PBE0-D3(BJ) run on gas-phase reaction Ni(thd)2 → Ni(thd) + thd, thd: 2,2,6,6-tetramethyl-3,5-heptanedionato (remark: a ground state's spin is unsure) finished: Ni-O distance to the leaving ligand in the reactant = 1.852 Å, total Wiberg-Mayer bond order to the leaving ligand = 0.74, Bader charge on the leaving ligand in the reactant = -0.59 e, electronic dissociation energy to unrelaxed fragments = 457 kJ/mol